Simulation summary

compound & space group & functional & remark & result \\
\hline
ScAl2Ge & P4/mmm & DFT-r2SCAN & - & DOS at E$_F$ 0.35 per eV per atom \\
Pd$_3$Ge$_4$ & No. 166 & DFT-r2SCAN & - & imaginary part of the interband dielectric function at 3 eV 12; imaginary part of the interband dielectric function at 5 eV 7.7 \\
Ca2Co2SiC & Immm & DFT-r2SCAN & - & imaginary part of the interband dielectric function at 0.5 eV 35; imaginary part of the interband dielectric function at 0.75 eV 13; imaginary part of the interband dielectric function at 1 eV 22; imaginary part of the interband dielectric function at 1.25 eV 15; imaginary part of the interband dielectric function at 1.5 eV 13; imaginary part of the interband dielectric function at 2 eV 10 \\
PaNpVO$_6$ & No. 163 & r2SCAN shifted to the HSE06 gap & - & calculated absorption onset relative to the band gap 0.28 eV; photon energy hν at the 10 per micron onset of direct absorption 3.16 eV; direct optical absorption coefficient α at λ = 589 nm 0.00 per μm; photovoltaic efficiency limit of a 0.5 μm film from direct optical transitions 11.1 % \\
Nb$_2$N$_3$ & No. 62 & DFT-r2SCAN & metallic, and in good metals electrons carry most of the heat & B/G 2.18; v$_l$ 8.34 km/s; transverse acoustic velocity 4.45 km/s; average speed of sound 4.97 km/s; Debye temperature 687 K; lower limit of lattice thermal conductivity 2.1 W/(m·K) \\
Ag$_3$HfTe$_4$ & No. 215 & r2SCAN+rVV10 & - & ⟨V$_{Bader}$⟩(Ag) 23.8 Å³; ⟨V$_{Bader}$⟩(Hf) 16.1 Å³; ⟨V$_{Bader}$⟩(Te) 41.3 Å³ \\
CsKCoBr$_4$ & No. 11 & r2SCAN+U+rVV10 & - & energy above hull (E$_{hull}$) 1 meV per atom; mass per unit volume 3.84 g cm⁻³ \\
TaNi$_4$Pd & No. 216 & DFT-r2SCAN & - & Ta 5d orbital occupancy per atom 4.0; Ta 5d-band center vs. E$_F$ (occupied states) -3.04 eV; Ni 3d orbital occupancy per atom 8.8; Ni 3d-band center vs. E$_F$ (occupied states) -2.14 eV; Pd 4d orbital occupancy per atom 9.3; Pd 4d-band center vs. E$_F$ (occupied states) -3.38 eV \\
NaAlOSe & No. 26 & DFT-r2SCAN & - & conduction-band density-of-states effective mass 0.30 m_e; effective conduction band density of states (300 K) 4.2e+18 cm^-3; E$_{CB2}$ − E$_{CB1}$ 1.37 eV; m$_h$* 1.7 m_e; valence band DOS mass 3.3 m_e; effective density of states at the valence band edge at 300 K 1.5e+20 cm^-3 \\
Tl2Ca3F8 & C2/m & r2SCAN + spin-orbit coupling & - & magnitude of the valence-band spin splitting 0.00 meV; α (VB spin splitting) 0.00 eV Å; spin splitting of the conduction band 0.00 meV; coefficient α of the linear-in-k spin splitting in the conduction band 0.00 eV Å \\
tetragonal SrHfO3 & I4/mcm & DFT-r2SCAN & - & m$_e$* 0.64 m_e \\
Y$_3$Zn$_2$Ga$_4$ & No. 12 & DFT-r2SCAN & - & 11 component of the elastic stiffness tensor in Voigt notation 155 GPa; 12 component of the elastic stiffness tensor in Voigt notation 47.0 GPa; 13 component of the elastic stiffness tensor in Voigt notation 27.0 GPa; 22 component of the elastic stiffness tensor in Voigt notation 182 GPa; 23 component of the elastic stiffness tensor in Voigt notation 47.3 GPa; 33 component of the elastic stiffness tensor in Voigt notation 164 GPa \\
Sr$_8$ON$_3$ & No. 186 & r2SCAN+rVV10 & - & average volume per atom 27 Å^3/atom \\
Na$_2$BiSbS$_4$ & No. 10 & DFT-r2SCAN & - & splitting of the top two valence bands 0.38 eV \\
HfPd6Pt & P4/mmm & DFT-r2SCAN & - & average volume per atom 15 Å^3/atom \\
K$_3$SrMg$_2$Cl$_9$ & No. 164 & r2SCAN+rVV10 & - & formation enthalpy -2.4 eV atom⁻¹ \\